Calculated properties

gaseous Sr(allyl)2 (name: bis(allyl)strontium) was studied in G0W0@ωB97X-D3(BJ)//ωB97X-D3(BJ) (remark: not checked against measurements), where its ionisation energy of occupied level 8, counted from the highest, degenerate levels grouped equals 18.1 eV, its ionisation energy of occupied level 9, counted from the highest, degenerate levels grouped equals 21.0 eV and its ionisation energy of occupied level 10, counted from the highest, degenerate levels grouped equals 24.4 eV.

Within TASK on r2SCAN geometries, In-doped GaN (P63mc, 2.78% of Ga sites substituted, 1.2×10²¹ cm⁻³) (periodic charge-neutral doping, pristine r2SCAN lattice constants, SOC not included) (remark: not checked against measurements) is found to have a free-carrier-to-dopant ratio n_free/N_dop (carriers in host bands) of 0.00.

amorphous-phase Mo₃₆Si₅₄O₁₀ (quenched from the melt) was studied in r2SCAN on PBEsol geometries (remark: its elements have begun to separate, so it may depend on the cell's size; a learned potential made the glass), where its approximate Mo share of the PDOS at E_F equals 89 %, its approximate Si share of the PDOS at E_F equals 10 % and its approximate O share of the PDOS at E_F equals 1 %.

Within r2SCAN-D4//ωB97X-D3(BJ), the gas-phase dissociative ionization e⁻ + Pt(CO)3(NMe3) → Pt(CO)2(NMe3)⁺ + CO + 2 e⁻ (remark: not checked against measurements) is found to have a thermodynamic threshold energy at 0 K of 8.21 eV.